According to HSE, Ba4GaAl5WO16 in I-4m2 has a calculated bandgap of 5.54 eV.